{"formula": "Al5InGa2P2As6", "sg": "Cm", "xc": "PBEsol+D3", "remark": "doubtful: it includes the strain energy of another functional's geometry", "mixing enthalpy with respect to P3m1 In₃GaPAs₃ and P3m1 Al₃GaPAs₃ [meV atom⁻¹]": 0.594}
{"formula": "GaIn₂AlPAs₃", "sg": "Cm", "xc": "PET-MAD-S 1.6+D3(BJ) (machine-learned potential)", "mixing enthalpy with respect to P3m1 In₃GaPAs₃ and P3m1 Al₃GaPAs₃ [meV atom⁻¹]": 6.233}